Simulation summary

Q: What does r2SCAN give for InGa3O6 (Cm, monoclinic) (-3% biaxial strain in the (010) plane, other dimensions held) (remark: doubtful)?
A: The hole effective mass (harmonic mean over directions) is 1.333 mₑ.

Q: What does MACE-MPA-0 (machine-learned potential) give for TaNb2N3 (Cmcm, orthorhombic) (Cmcm order with 33% unlike pairs)?
A: The cell volume per atom is 10.9 Å^3/atom.

Task: estimate the WC result for NiCo3Si8 (Cmmm, orthorhombic).
Answer: electronic DOS in a window of about ±0.4 eV centered on the Fermi energy 0.272 states/eV per atom

Q: What does PBE give for Sn2Ge5Si (P3m1, trigonal)?
A: The cell volume per atom is 26.6 Å^3/atom.

Task: estimate the PBE result for Sn3Ge3N8 (Pm, monoclinic).
Answer: average electron effective mass 0.17 mₑ

Q: What does PBEsol give for Ir2CoAl3 (C2/m, monoclinic) (-1.2% uniaxial strain along [010])?
A: The maximum first-shell bond length around aluminum is 3.060 Å and the average transverse strain is 0.411 %.

Task: estimate the PBEsol result for Mg2SSe (P3m1, trigonal).
Answer: ΔE_f -1.31 eV per atom

Q: What does optB88-vdW give for PbTiO2S (P4/mmm, tetragonal)?
A: The calculated band gap is 0.23 eV.

Q: What does PBEsol give for Al3GaSb4 (P-43m, cubic)?
A: The ρ is 4.560 g cm⁻³, the mean nearest-neighbour distance is 2.658 Å, the unit cell dimension a is 6.147 Å and the mean distance d_avg of the 4 nearest atoms from the Sb site is 2.662 Å.

Q: What does PBE give for SnGeSi2O8 (Pmmm, orthorhombic)?
A: The average electron effective mass is 0.28 mₑ.

Task: estimate the PBEsol result for MgPb2Se2Te (Imm2, orthorhombic) (+0.75% biaxial strain in the (010) plane).
Answer: unit cell dimension a 4.243 Å, b-axis length 6.158 Å, unit cell dimension c 12.90 Å, ρ 7.138 g cm⁻³, mean nearest-neighbour distance 2.905 Å and minimum first-shell distance around Pb 2.977 Å

Task: estimate the PET-OMAD-S (machine-learned potential) result for GeSi7C8 (R3m).
Answer: ΔE_f -0.18 eV per atom

Task: estimate the PBE result for SrMg4Si3 (P4/mmm, tetragonal) (remark: doubtful: it includes the strain energy of another functional's geometry).
Answer: ΔE_f -0.29 eV per atom

Q: What does PET-OMat-S (machine-learned potential) give for TaCrMo4N6 (P3m1, trigonal)?
A: The lowest ω_opt(Γ) (< 0 if imaginary) is 83.69 cm-1.

Task: estimate the r2SCAN+rVV10 result for In4S3Te3 (C2/m, monoclinic) (-1% biaxial strain in the (100) plane).
Answer: electronic DOS in a window of about ±0.2 eV centered on the Fermi energy 0.115 states/eV per atom, strain energy 1.768 meV atom⁻¹ and average in-plane stress (tensile positive) -1.019 GPa

Q: What does PET-MAD-S 1.6 (machine-learned potential) give for W2MoN3 (P3m1, trigonal)?
A: The single-crystal elastic constant C44 is 38.14 GPa.